Simulation summary

At the ωB97X-D3(BJ) level, the entrance-channel complex of the gas-phase oxygen transfer Ru(CH$_2$CHCHCH$_2$)(CO)$_2$ + N$_2$O → RuO(CH$_2$CHCHCH$_2$)(CO)$_2$ + N$_2$ (multiplicity: singlet) shows a scissile N–O bond distance of 1.19 Å, a Mayer bond order of the N–O bond broken in the reaction of 1.48, a d(Ru–O) for the bond formed by the reaction of 2.43 Å and a Mayer bond order of the new Ru–O bond made by the reaction of 0.14.
At the ωB97X-D3(BJ) level, the OAT transition state for RuCl4 + N2O giving RuOCl4 + N2 in the gas phase (on the singlet potential energy surface) (remark: spin-contaminated) shows a N-O distance (breaking bond) of 1.64 Å, a MBO(N–O) for the breaking bond of 0.48, an interatomic distance R(Ru-O) of the incipient bond of 1.85 Å and a Mayer bond index for the forming Ru-O bond of 0.99.